At the PBEsol level, AgCuAl2Se4 (space group I-42m) shows a formation energy of -0.56 eV per atom.
According to r2SCAN, Li14Mn2O9 (space group P-3) has a formation energy of -1.93 eV per atom.
At the SevenNet-0 (machine-learned potential) level, a two-dimensional structure of HfTiSe3Te (space group Pm) (1-layer-thick film) (remark: doubtful: it includes the strain energy of another functional's geometry) shows a formation energy of -1.15 eV per atom.
At the MACE-MPA-0 (machine-learned potential) level, Sc4Ir2Si (space group R-3m) shows a formation energy of -0.76 eV per atom.
At the r2SCAN level, MnGeS4 (space group C2/m) (remark: doubtful: it includes the strain energy of another functional's geometry) shows a formation energy of -0.52 eV per atom.
At the PBEsol level, LaMn2SiN (space group Cmcm) (remark: not the ground state) shows a formation energy of -0.80 eV per atom.
According to HSE06, Cd2SPo (space group I-42d) has a formation energy of -0.57 eV per atom.
According to HSE06, Pb4CdSe2Te3 (space group Cm) has a formation energy of -0.49 eV per atom.
At the LDA level, YSc2In3Te6 (space group C2/m) shows a formation energy of -0.92 eV per atom.
According to PBEsol, RuRhZnSn (space group F-43m) has a formation energy of -0.31 eV per atom.
According to PBEsol, FrTlCl3 (space group Fm-3m) has a formation energy of -1.35 eV per atom.
According to PBEsol, Ru2Ni3Al2Si3 (space group Amm2) has a formation energy of -0.63 eV per atom.
According to LDA, Ca4Ru4BC3 (space group I4mm) (remark: doubtful: it includes the strain energy of another functional's geometry) has a formation energy of -0.06 eV per atom.
At the r²SCAN+D3(BJ) level, CaRh2GeP (space group I4mm) shows a formation energy of -1.01 eV per atom.
At the PBEsol level, SrHfSb2 (space group R-3m) shows a formation energy of -0.75 eV per atom.
According to PBEsol, SrRh2SiAs (space group I4mm) has a formation energy of -0.90 eV per atom.